First-principles data

- Sr2NF (Fd-3m): SOGGA11 formation energy -1.57 eV/atom
- rhombohedral In3B2NAs4 (R3m, #160): SOGGA formation energy 0.26 eV/atom
- tetragonal Ag4Pd4Ge (I4/mmm, #139): HSE06 hybrid DFT formation energy -0.16 eV/atom
- monoclinic Si2SSe3 (C2, #5): DFT-LDA formation energy -0.47 eV/atom
- monoclinic Ta3NbAsBi3 (Cm, #8): GGA-PBEsol formation energy 0.17 eV/atom
- tetragonal La2AsSe (P4/mmm, #123): N12 formation energy -1.73 eV/atom
- tetragonal SrAu2Sn2 (I4/mmm, #139): GGA-PBEsol formation energy -0.55 eV/atom
- tetragonal HfTi5C3N3 (P4mm, #99): r2SCAN meta-GGA formation energy -1.49 eV/atom
- trigonal WNb3SSe7 (P3m1, #156): r²SCAN+D3(BJ) formation energy -0.92 eV/atom
- monoclinic Sr2PtI (P21/m, #11): PET-MAD-S 1.6 (machine-learned potential) formation energy -1.33 eV/atom
- monoclinic HgZn3SSe3 (Cm, #8): HSE06 hybrid DFT formation energy -0.73 eV/atom
- monoclinic Rb2Li2SnO4 (C2/m, #12): TM formation energy -1.80 eV/atom
- tetragonal LaPdGeP (P4/nmm, #129): r²SCAN+D3(BJ)-ATM formation energy -1.09 eV/atom
- cubic MgZn3Te4 (P-43m, #215): GGA-PBEsol formation energy -0.49 eV/atom
- HgSn2ZnTe4 (C2/m): HSE06 hybrid DFT formation energy -0.21 eV/atom
- cubic SrCaAuAs (F-43m, #216): r2SCAN meta-GGA formation energy -1.09 eV/atom